SnCo2Sc6 [Immm]; DFT-r2SCAN; number of electrons in occupied 5p states per Sn atom 3.5; DOS-weighted average of E − EF over occupied Sn 5p states -2.57 eV
AgF2 [Cmce]; r²SCAN+rVV10; number of electrons in occupied 4d states per Ag atom 9.3; VBM-referenced center of mass of the occupied Ag 4d partial DOS -2.50 eV; number of electrons in occupied 2p states per F atom 5.6; VBM-referenced center of mass of the occupied F 2p partial DOS -3.56 eV